Computed values

Formula & Symmetry & Case & Theory & Remark & Result & experiment \\
\hline
Ag2BeSnSe4 & I-4 & Se vacancy & hybrid DFT (HSE06) & further charges may be stable & (1+/0) level relative to the valence band maximum 0.07 eV; (1+/0) level's depth below the conduction band minimum 1.36 eV & - \\
IrSbAs & P21/c & S on As's site & DD-RSH-CAM & further charges may be stable & (1+/1−) level relative to the valence band maximum 0.71 eV; (1+/1−) level's depth below the conduction band minimum 0.38 eV & - \\
β-SbO2 & C2/c & C on O's site, site 8f at 0.19 0.45 0.68 & r2SCAN with HSE06 band edges & - & (4+/3+) level relative to the valence band maximum 0.46 eV; (3+/2+) level relative to the valence band maximum 0.55 eV & - \\
orthorhombic aluminum molybdate & - & substitutional Mn on the Mo site ($\mathrm{Mn_{Mo}}$), on the 8d position, fractional coordinates 0.15, 0.1, 0.38 & r2SCAN with HSE06 band edges & - & (1+/0) level relative to the valence band maximum 2.04 eV; (1+/0) level's depth below the conduction band minimum 3.25 eV & - \\
RbZn(HSeO$_3$)$_2$Cl & No. 13 & H monovacancy ($\mathrm{V_{H}}$) & DD-RSH-CAM & - & (1+/0) level relative to the valence band maximum 1.92 eV; (1+/0) level's depth below the conduction band minimum 6.12 eV; (0/1−) level relative to the valence band maximum 3.06 eV; (0/1−) level's depth below the conduction band minimum 4.99 eV & - \\
ordered In$_{0.75}$Al$_{0.25}$Sb & No. 215 & Sb monovacancy ($\mathrm{V_{Sb}}$) & DD-RSH-CAM & further charges may be stable & (1+/1−) level relative to the valence band maximum 0.46 eV; (1+/1−) level's depth below the conduction band minimum 0.46 eV & - \\
Ruddlesden–Popper Ba$_3$Sn$_2$O$_7$ & - & Ba on the Sn site ($\mathrm{Ba_{Sn}}$) & r2SCAN with HSE06 band edges & further charges may be stable & (2+/1+) level relative to the valence band maximum 1.02 eV & - \\
4H-silicon carbide & - & substitutional N on the C site ($\mathrm{N_{C}}$), 2b position, fractional coordinates 1/3, 2/3, 0.44 & hybrid DFT (HSE06) & further charges may be stable & (1+/0) level relative to the valence band maximum 3.09 eV & SiC (4H, P63mc): defect level below the conduction band = 100 meV (for N, donor, deeper level (ED2)) \\